Calculated properties

Calculations on CaScAl6 (P4/mmm) with r²SCAN yield a volumetric mass density of 2.809 g/cm^3, an average distance from each atom to its closest neighbor of 2.920 Å, a unit-cell edge length a of 4.184 Å, a unit cell dimension c of 8.340 Å and an average of the 12 shortest interatomic distances from the Al site of 2.955 Å.
With HSE, we obtain for AgLi2PSe4 (I-42m) a V/N of 23.3 Å3/atom.
Calculations on Ir$_{2}$NpSi$_{2}$ (P4/nmm) (uniaxial strain ε = +2.25% along [001]) with r2SCAN+SOC (remark: not the ground state) yield a net magnetization of 0.67 μB per atom.
With GGA-PBEsol, we obtain for Bi$_{4}$Ga$_{5}$InP$_{2}$ (P3m1) a V/N of 28.4 Å3/atom.
Calculations on AgCu$_{4}$Ni$_{5}$Sb$_{2}$ (Cm) with MACE-MPA-0 (machine-learned potential) yield a formation energy of -0.01 eV per atom.
With HSE, we obtain for lanthanum arsenate (I4$_{1}$/amd) ((001)-plane biaxial strain: -2%) a strain perpendicular to the (001) plane of 1.321 %.
With r²SCAN, we obtain for As$_{2}$CdMg$_{2}$O$_{8}$ (P$\bar{1}$) (remark: doubtful: it includes the strain energy of another functional's geometry) a formation energy of -1.98 eV per atom.
With AM05, we obtain for C$_{4}$HfSiTa$_{2}$ (P3m1) (cell parameters taken from HfTi$_{2}$SiC$_{4}$) a density of electronic states g(E) within roughly 0.2 eV on either side of the Fermi level of 0.186 states/eV per atom.